Calculated properties

formula & symmetry & functional & result \\
\hline
Y$_{11}$Sb$_{5}$O$_{28}$ & Pm & diffusion Monte Carlo on cohesion (with LDA's fixed nodes, against r2SCAN) & correction by diffusion Monte Carlo to the cohesive energy 0.09 eV per atom \\
Ti$_{3}$As$_{4}$ & I-43d & r2SCAN+rVV10 & net moment 0.0 μB per atom \\
NiIn3O6 & R3 & r2SCAN+U & net moment 0.1 μB per atom \\
CaMn$_{3}$O$_{4}$ & P6$_{3}$mc & DFT (r2SCAN) & net moment 0.0 μB per atom \\